DFT results

GdNiO3Rb [Cmcm, no. 63] by r²SCAN+U → average Bader charge of Rb 0.85 e, average Bader charge of Gd 2.09 e, average Bader charge of Ni 1.11 e, average Bader charge of O -1.35 e
BrSrTeTl [R3m, no. 160] by r²SCAN+rVV10 → computed band gap E_g 2.42 eV
Pd2Pt8Zr [C2/m, no. 12] by r²SCAN → Pd quadrupolar coupling magnitude 22.6 MHz, highest-frequency Pd NQR line 6.76 MHz
Sr2(O2)F2 [C2/m] by r²SCAN + SOC → magnitude of the valence-band spin splitting 0.00 meV, VB spin-splitting coefficient α 0.00 eV Å, magnitude of the conduction-band spin splitting 0.00 meV, spin-splitting coefficient α for conduction electrons 0.00 eV Å
AsBi2Sc5 [Pnma, no. 62] by r²SCAN → volume magnetization μ_0M 0.054 T, spin polarization of the density of states at the Fermi level -7 %
InPdPtZr [F-43m, no. 216] by r²SCAN → imaginary part of the interband dielectric function at 3 eV 10, imaginary part of the interband dielectric function at 5 eV 12
Si(NH3)2F4 [P21/c] by r²SCAN+rVV10 → density-of-states mass of conduction electrons 0.56 m_e, effective density of states in the conduction band at 300 K 1.1e+19 per cm³, CB1–CB2 separation 2.28 eV, hole eff. mass 3.7 m_e, m_h* (DOS) 4.6 m_e, N_v at 300 K 2.5e+20 per cm³
NiPt2Sc4 [R-3m, no. 166] by r²SCAN → bare conduction-electron plasma energy E_p 3.46 eV, minimum unscreened plasma energy over polarizations 3.20 eV, lowest plasmon energy 12.16 eV, −ε′/ε″ (633 nm) 0.42, total solar absorptance of an opaque surface 47 %, fraction of daylight transmitted by a 10-nm-thick film 46 %
C11H17F3N2O2 [P-1, no. 2] by r²SCAN+rVV10 → average Bader volume of C 7.4 Å^3, average Bader volume of H 6.0 Å^3, average Bader volume of O 16.9 Å^3, average Bader volume of N 12.1 Å^3, average Bader volume of F 15.4 Å^3
Cs3NdAs2O6 [P-3m1] by r²SCAN → first-neighbor distance r(As–O) 1.77 Å, first-neighbor distance r(Nd–O) 2.39 Å, first-neighbor distance r(Cs–O) 3.10 Å
Au8GaSc2 [Immm, no. 71] by r²SCAN → E_form -0.49 eV per atom
Si4Y2Zr3 [P2_1/c, no. 14] by r²SCAN → modulus of rigidity 75.8 GPa, elastic modulus 186 GPa, Poisson ratio 0.23, theoretical density 5.15 g/cc, hydrostatic bulk modulus 115 GPa, universal anisotropic index 0.11
C13H14N2O3S [P-1, no. 2] by HSE06 → computed min. direct gap 3.34 eV, bandgap calculated with spin–orbit coupling (SOC) 3.32 eV
Li3NpS6V2 [C2/m, no. 12] by r²SCAN shifted to the HSE06 gap → computed absorption onset relative to the band gap 0.06 eV, threshold energy for direct absorption of 10 per micrometer 1.42 eV, maximum theoretical PV efficiency for a 0.5-micrometer-thick absorber (direct absorption only) 30.7 %
GePt6Y [P4/mmm, no. 123] by r²SCAN → average Bader charge of Y 1.81 e, average Bader charge of Pt -0.43 e, average Bader charge of Ge 0.80 e
Pt3Y4Zn [Imm2, no. 44] by r²SCAN → first-neighbor distance r(Pt–Zn) 2.62 Å, shortest Pt–Pt distance 2.85 Å, first-neighbor distance r(Y–Pt) 2.86 Å